First-principles data

Task: estimate the LC-ωPBE + transition-state theory with a kT/h prefactor result for a Si dangling bond (backed by three Si) near the interface of SiO2 on Si(001) (model 3) (0.8 Å into the Si from interface 2, total charge 0, reaction: Si• + HCl → Si-Cl + H) (remark: one path at one site in one model; the released atom ends up bonded, not free; may include a change elsewhere in the stack; not checked against measurements).
Answer: decadic logarithm of the ZPVE-corrected rate constant of the reverse reaction in s⁻¹ at 125 °C 0.2 and decadic logarithm of the ZPVE-corrected rate constant of the reverse reaction in s⁻¹ at 400 °C 5.6

Task: estimate the r²SCAN+rVV10 + transition-state theory with a kT/h prefactor result for a vacant O site near the interface of La-doped HfO₂/SiO₂ on Si(001) (4.8 Å into the amorphous HfO2 from interface 2, the first interface of SiO2 with HfO2, total charge 0, reaction: the O vacancy + H2 → 2 H on its cations) (remark: one path at one site in one model; not checked against measurements).
Answer: decadic logarithm of the ZPVE-corrected rate constant of the reverse reaction in s⁻¹ at 125 °C -15.2 and decadic logarithm of the ZPVE-corrected rate constant of the reverse reaction in s⁻¹ at 400 °C -3.5